First-principles data

Within AM05, Na2TaNbO6 (R3) (-0.75% biaxial strain in the (0001) plane) (remark: doubtful) is found to have a hole eff. mass (directional harmonic avg.) of 2.401 m_e.